First-principles data

binary-encounter-Bethe (BEB) theory on G0W0 levels//ωB97X-D3(BJ) gives gaseous IrBr2 (name: iridium dibromide) (remark: not checked against measurements) an electron-impact ionization rate coefficient (Maxwellian electrons, kT = 2 eV) of 4.8e-16 m³/s, an electron-impact ionization rate coefficient (Maxwellian electrons, kT = 3 eV) of 4e-15 m³/s, an electron-impact ionization rate coefficient (Maxwellian electrons, kT = 5 eV) of 2.5e-14 m³/s and an electron-impact ionization rate coefficient (Maxwellian electrons, kT = 10 eV) of 1.2e-13 m³/s.
binary-encounter-Bethe (BEB) theory on G0W0 levels//ωB97X-D3(BJ) predicts that gaseous Ru(Me-amd) (name: (N,N'-dimethylacetamidinato)ruthenium) (remark: not checked against measurements; a ground state's spin is unsure) has an electron-impact ionization rate coefficient (Maxwellian electrons, kT = 2 eV) of 2.4e-15 m³/s, an electron-impact ionization rate coefficient (Maxwellian electrons, kT = 3 eV) of 1.2e-14 m³/s, an electron-impact ionization rate coefficient (Maxwellian electrons, kT = 5 eV) of 5.3e-14 m³/s and an electron-impact ionization rate coefficient (Maxwellian electrons, kT = 10 eV) of 2.1e-13 m³/s.
binary-encounter-Bethe (BEB) theory on Hartree-Fock orbitals with an ωB97M-V threshold gives gaseous MnCp(CO)(PF3) (name: carbonyl(cyclopentadienyl)(trifluorophosphine)manganese) (remark: not checked against measurements; a ground state's spin is unsure) an electron-impact ionization rate coefficient (Maxwellian electrons, kT = 2 eV) of 7.7e-16 m³/s, an electron-impact ionization rate coefficient (Maxwellian electrons, kT = 3 eV) of 4.4e-15 m³/s, an electron-impact ionization rate coefficient (Maxwellian electrons, kT = 5 eV) of 2.4e-14 m³/s and an electron-impact ionization rate coefficient (Maxwellian electrons, kT = 10 eV) of 1.2e-13 m³/s.
binary-encounter-Bethe (BEB) theory on G0W0 levels//ωB97X-D3(BJ) predicts that gaseous GaF3(SMe2) (name: (dimethyl sulfide)trifluorogallium) (remark: not checked against measurements) has an electron-impact ionization rate coefficient (Maxwellian electrons, kT = 2 eV) of 1.1e-16 m³/s, an electron-impact ionization rate coefficient (Maxwellian electrons, kT = 3 eV) of 1.3e-15 m³/s, an electron-impact ionization rate coefficient (Maxwellian electrons, kT = 5 eV) of 1.2e-14 m³/s and an electron-impact ionization rate coefficient (Maxwellian electrons, kT = 10 eV) of 8e-14 m³/s.
binary-encounter-Bethe (BEB) theory on G0W0 levels//ωB97X-D3(BJ) gives gaseous WCl3Br2 (name: dibromotrichlorotungsten) (remark: not checked against measurements) an electron-impact ionization rate coefficient (Maxwellian electrons, kT = 2 eV) of 6.4e-16 m³/s, an electron-impact ionization rate coefficient (Maxwellian electrons, kT = 3 eV) of 5.5e-15 m³/s, an electron-impact ionization rate coefficient (Maxwellian electrons, kT = 5 eV) of 3.6e-14 m³/s and an electron-impact ionization rate coefficient (Maxwellian electrons, kT = 10 eV) of 1.8e-13 m³/s.
binary-encounter-Bethe (BEB) theory on G0W0 levels//ωB97X-D3(BJ) predicts that gaseous GaBrI (name: bromoiodogallium) (remark: not checked against measurements) has an electron-impact ionization rate coefficient (Maxwellian electrons, kT = 2 eV) of 6.7e-16 m³/s, an electron-impact ionization rate coefficient (Maxwellian electrons, kT = 3 eV) of 4.8e-15 m³/s, an electron-impact ionization rate coefficient (Maxwellian electrons, kT = 5 eV) of 2.7e-14 m³/s and an electron-impact ionization rate coefficient (Maxwellian electrons, kT = 10 eV) of 1.2e-13 m³/s.
binary-encounter-Bethe (BEB) theory on G0W0 levels//ωB97X-D3(BJ) predicts that gaseous MnF3 (name: manganese trifluoride) (remark: not checked against measurements) has an electron-impact ionization rate coefficient (Maxwellian electrons, kT = 2 eV) of 2.4e-17 m³/s, an electron-impact ionization rate coefficient (Maxwellian electrons, kT = 3 eV) of 3.8e-16 m³/s, an electron-impact ionization rate coefficient (Maxwellian electrons, kT = 5 eV) of 4.1e-15 m³/s and an electron-impact ionization rate coefficient (Maxwellian electrons, kT = 10 eV) of 3e-14 m³/s.
binary-encounter-Bethe (BEB) theory on G0W0 levels//ωB97X-D3(BJ) predicts that gaseous Ga(SiMe3)Cl2 (name: dichloro(trimethylsilyl)gallium) (remark: not checked against measurements) has an electron-impact ionization rate coefficient (Maxwellian electrons, kT = 2 eV) of 4.9e-16 m³/s, an electron-impact ionization rate coefficient (Maxwellian electrons, kT = 3 eV) of 4.4e-15 m³/s, an electron-impact ionization rate coefficient (Maxwellian electrons, kT = 5 eV) of 3.1e-14 m³/s and an electron-impact ionization rate coefficient (Maxwellian electrons, kT = 10 eV) of 1.6e-13 m³/s.
binary-encounter-Bethe (BEB) theory on G0W0 levels//ωB97X-D3(BJ) predicts that gaseous InHMe2 (name: hydridodimethylindium) (remark: not checked against measurements) has an electron-impact ionization rate coefficient (Maxwellian electrons, kT = 2 eV) of 3.6e-16 m³/s, an electron-impact ionization rate coefficient (Maxwellian electrons, kT = 3 eV) of 2.8e-15 m³/s, an electron-impact ionization rate coefficient (Maxwellian electrons, kT = 5 eV) of 1.7e-14 m³/s and an electron-impact ionization rate coefficient (Maxwellian electrons, kT = 10 eV) of 8.4e-14 m³/s.
binary-encounter-Bethe (BEB) theory on Hartree-Fock orbitals with an ωB97M-V threshold gives gaseous CoCp(PMe3) (name: (cyclopentadienyl)(trimethylphosphine)cobalt) (remark: not checked against measurements) an electron-impact ionization rate coefficient (Maxwellian electrons, kT = 2 eV) of 1.5e-15 m³/s, an electron-impact ionization rate coefficient (Maxwellian electrons, kT = 3 eV) of 7.9e-15 m³/s, an electron-impact ionization rate coefficient (Maxwellian electrons, kT = 5 eV) of 4e-14 m³/s and an electron-impact ionization rate coefficient (Maxwellian electrons, kT = 10 eV) of 1.8e-13 m³/s.
binary-encounter-Bethe (BEB) theory on G0W0 levels//ωB97X-D3(BJ) predicts that gaseous La(OH)(OEt)2 (name: diethoxo(hydroxo)lanthanum) (remark: not checked against measurements) has an electron-impact ionization rate coefficient (Maxwellian electrons, kT = 2 eV) of 7.1e-16 m³/s, an electron-impact ionization rate coefficient (Maxwellian electrons, kT = 3 eV) of 5.4e-15 m³/s, an electron-impact ionization rate coefficient (Maxwellian electrons, kT = 5 eV) of 3.3e-14 m³/s and an electron-impact ionization rate coefficient (Maxwellian electrons, kT = 10 eV) of 1.7e-13 m³/s.
binary-encounter-Bethe (BEB) theory on G0W0 levels//ωB97X-D3(BJ) gives gaseous Si(NH2) (name: amidosilicon) (remark: not checked against measurements) an electron-impact ionization rate coefficient (Maxwellian electrons, kT = 2 eV) of 8.8e-16 m³/s, an electron-impact ionization rate coefficient (Maxwellian electrons, kT = 3 eV) of 4.2e-15 m³/s, an electron-impact ionization rate coefficient (Maxwellian electrons, kT = 5 eV) of 1.8e-14 m³/s and an electron-impact ionization rate coefficient (Maxwellian electrons, kT = 10 eV) of 6.7e-14 m³/s.
binary-encounter-Bethe (BEB) theory on G0W0 levels//ωB97X-D3(BJ) gives gaseous Bi(OMe)3 (name: trimethoxobismuth) (remark: not checked against measurements) an electron-impact ionization rate coefficient (Maxwellian electrons, kT = 2 eV) of 4.4e-16 m³/s, an electron-impact ionization rate coefficient (Maxwellian electrons, kT = 3 eV) of 3.7e-15 m³/s, an electron-impact ionization rate coefficient (Maxwellian electrons, kT = 5 eV) of 2.4e-14 m³/s and an electron-impact ionization rate coefficient (Maxwellian electrons, kT = 10 eV) of 1.3e-13 m³/s.
binary-encounter-Bethe (BEB) theory on G0W0 levels//ωB97X-D3(BJ) gives gaseous Mn(CO)2 (name: dicarbonylmanganese) (remark: not checked against measurements) an electron-impact ionization rate coefficient (Maxwellian electrons, kT = 2 eV) of 9.1e-16 m³/s, an electron-impact ionization rate coefficient (Maxwellian electrons, kT = 3 eV) of 4.3e-15 m³/s, an electron-impact ionization rate coefficient (Maxwellian electrons, kT = 5 eV) of 1.9e-14 m³/s and an electron-impact ionization rate coefficient (Maxwellian electrons, kT = 10 eV) of 8.1e-14 m³/s.
binary-encounter-Bethe (BEB) theory on G0W0 levels//ωB97X-D3(BJ) predicts that gaseous TeHF (name: fluorohydridotellurium) (remark: not checked against measurements) has an electron-impact ionization rate coefficient (Maxwellian electrons, kT = 2 eV) of 3.3e-16 m³/s, an electron-impact ionization rate coefficient (Maxwellian electrons, kT = 3 eV) of 2.1e-15 m³/s, an electron-impact ionization rate coefficient (Maxwellian electrons, kT = 5 eV) of 1.1e-14 m³/s and an electron-impact ionization rate coefficient (Maxwellian electrons, kT = 10 eV) of 5.1e-14 m³/s.
binary-encounter-Bethe (BEB) theory on G0W0 levels//ωB97X-D3(BJ) gives gaseous 2-C4F8 (name: (E)-octafluoro-2-butene) (remark: not checked against measurements) an electron-impact ionization rate coefficient (Maxwellian electrons, kT = 2 eV) of 4.5e-17 m³/s, an electron-impact ionization rate coefficient (Maxwellian electrons, kT = 3 eV) of 6.3e-16 m³/s, an electron-impact ionization rate coefficient (Maxwellian electrons, kT = 5 eV) of 6.9e-15 m³/s and an electron-impact ionization rate coefficient (Maxwellian electrons, kT = 10 eV) of 5.7e-14 m³/s.